First-principles data

When Cu₂Te₂O₅Br₂ (P4̄, no. 81) (at 300 K) is calculated with r²SCAN, the wavenumber below which vibrational modes carry 50% of the heat current is 28 cm^-1 and the wavenumber below which vibrational modes carry 90% of the heat current is 165 cm^-1.
We ran r²SCAN on γ-CaSO₄ (P6₂22, no. 180) (at 300 K) and found that its grain-interior phonon thermal conductivity parallel to a at 100 nm grain size is 1.9 W/(m·K), its κL along b in a single 100 nm grain is 1.9 W/(m·K) and its intragranular κ_lat along the c axis (grain size 100 nm) is 2.8 W/(m·K).
When free holes in AcBr₃ (P6₃/m, no. 176) is calculated with HSE06 with spin–orbit coupling, the Seebeck coefficient at 600 K and a carrier concentration of 1e+18 cm⁻³ is 702 μV/K, the Seebeck coefficient at 600 K and a carrier concentration of 1e+19 cm⁻³ is 504 μV/K, the Seebeck coefficient at 600 K and a carrier concentration of 1e+20 cm⁻³ is 307 μV/K and the Seebeck coefficient at 600 K and a carrier concentration of 1e+21 cm⁻³ is 125 μV/K.
When Sr₂GeSe₄ (P2₁, no. 4) is calculated with r2SCAN+rVV10 and r2SCAN, the effective e33 along the optimum direction is 0.77 C m⁻², the largest longitudinal piezoelectric charge coefficient is 18.0 pC/N, the maximum shear piezoelectric coefficient d is 17.3 pC/N, the absolute value of the hydrostatic piezoelectric modulus dh is 10.3 pC/N, the maximum longitudinal piezoelectric voltage coefficient g33* is 141 mV m/N and the maximum k_t² is 9.3 %.
When La₂GaN₃ (C2/c, no. 15) is calculated with r²SCAN, the root-mean-square displacement of nitrogen atoms along a at 298 K is 0.096 Å, the root mean square displacement (RMSD) of N along the crystallographic b axis at 298 K is 0.089 Å and the u_rms of N along c at 298 K is 0.082 Å.
We ran r²SCAN on SrNb₂O₄ (Pbcm, no. 57) and found that its root-mean-square displacement of Sr along one axis at 0 K is 0.038 Å, its root-mean-square displacement of Nb along one axis at 0 K is 0.028 Å and its root-mean-square displacement of O along one axis at 0 K is 0.051 Å.
When Cu2CdGeSe2S2 (C2) (at 300 K) is calculated with r²SCAN, the grain-interior phonon thermal conductivity parallel to a at 100 nm grain size is 1.6 W/(m·K), the κL along b in a single 100 nm grain is 1.8 W/(m·K) and the intragranular κ_lat along the c axis (grain size 100 nm) is 1.8 W/(m·K).
When MgCo2S4 (Fd-3m) (at 600 K) is calculated with r²SCAN, the phonon frequency below which 50% of the heat is carried for a grain size of 100 nm is 92 cm^-1 and the phonon frequency below which 90% of the heat is carried for a grain size of 100 nm is 251 cm^-1.